formula & space group & functional & remark & ΔH_mix relative to YAl (Pm3̄m) and ScAl (Pm3̄m) [meV/atom] \\
\hline
YScAl2 & P4/mmm & WC & doubtful: it includes the strain energy of another functional's geometry & 34.92 \\